Calculated properties

Task: estimate the r2SCAN with HSE06 band edges result for BeSi3 on amorphous Al2O3 (remark: a learned potential made the glass; doubtful).
Answer: barrier height ΦBp 4.60 eV

Q: What does r2SCAN+rVV10 with HSE06 band edges give for P6/mmm MgB2(0001) on Fm-3m ThO2(111) (remark: this method failed a lab check: a barrier's change between two metals on one substrate)?
A: The barrier height ΦBn is 2.12 eV and the barrier height ΦBp is 3.91 eV.

Task: estimate the HSE06 + SOC result for a MgSe/ZnTe heterostructure on a (001) ZnSe0.25Te0.75 substrate.
Answer: electron barrier from the first layer into the second layer 0.367 eV, hole barrier from the first layer into the second layer -1.84 eV, calculated Eg(first layer) 3.49 eV and calculated Eg(second layer) 2.01 eV

Task: estimate the r2SCAN+rVV10 with HSE06 band edges result for half-Heusler TmNiSb(110) grown on cubic ZnSe(110) (remark: 4f levels left out).
Answer: hole barrier from the film into the substrate 1.07 eV and electron barrier from the substrate into the film -0.887 eV

Q: What does r2SCAN+rVV10 with HSE06 band edges give for tetragonal SnO(001) grown on orthorhombic SrSnO3(010)?
A: The hole barrier from the film into the substrate is 3.07 eV and the electron barrier from the substrate into the film is -0.258 eV.

Task: estimate the r2SCAN+rVV10 result for zinc-blende ZnTe(110) on a tetragonal MgH2(110) substrate.
Answer: ideal work of separation 0.340 J/m^2, shortest interatomic distance across the interface 1.71 Å and interface dipole (ID) 0.678 eV

Task: estimate the r2SCAN+rVV10 result for Cmcm YGe(111) on Fd-3m Si(110).
Answer: shortest interatomic distance across the interface 2.47 Å and interface dipole (ID) -1.39 eV

Q: What does r2SCAN+rVV10 give for ferroelectric orthorhombic HfO2(110) on a zinc-blende ZnTe(110) substrate?
A: The ideal work of separation is 0.722 J/m^2, the shortest interatomic distance across the interface is 1.90 Å and the interface dipole (ID) is -1.31 eV.

Task: estimate the r2SCAN+rVV10 result for Pnma GdScO3(001) on F-43m CdS(110).
Answer: ideal work of separation 1.25 J/m^2, shortest interatomic distance across the interface 2.20 Å and interface dipole (ID) -1.14 eV

Task: estimate the r2SCAN+rVV10 result for bcc Mo(110) on a tetragonal Pd4Se(100) substrate, coincidence cell 4.
Answer: shortest interatomic distance across the interface 2.55 Å

Q: What does r2SCAN+rVV10 with HSE06 band edges give for rhombohedral La4Ti3O12(10-14) covered by B2 TbMg(110), coincidence cell 4 (remark: this method failed a lab check: a barrier's change between two metals on one substrate; 4f levels left out)?
A: The barrier height ΦBn is 0.396 eV and the barrier height ΦBp is 4.10 eV.

Q: What does r2SCAN+rVV10 with HSE06 band edges give for tetragonal LaOF(100) grown on cubic SrTiO3(100), coincidence cell 2?
A: The hole barrier from the film into the substrate is -0.150 eV and the electron barrier from the substrate into the film is 2.91 eV.

Task: estimate the r2SCAN+rVV10 with HSE06 band edges result for P4/nmm SrHCl(001) on Fm-3m NaBr(100).
Answer: hole barrier from the film into the substrate 0.580 eV and electron barrier from the substrate into the film 0.284 eV

Task: estimate the r2SCAN+rVV10 result for trigonal NiTe2(0001) on an orthorhombic SrGa2Te4(110) substrate, coincidence cell 2 (remark: this method failed a lab check: work of separation).
Answer: ideal work of separation 0.349 J/m^2

Task: estimate the HSE06 + SOC result for a Ga0.9375Al0.0625As/Ge heterostructure on a (110) AlAs substrate (remark: this method failed a lab check: barrier for electrons).
Answer: electron barrier from the first layer into the second layer -0.0401 eV

Q: What does r²SCAN give for CrTiN2 [R-3m]?
A: The mass per unit volume is 5.79 g/cm^3, the energy above the convex hull of competing phases is 29 meV per atom, the cohesive energy (E_coh) is 5.81 eV atom⁻¹ and the electronic DOS g(EF) is 0.25 per eV per atom.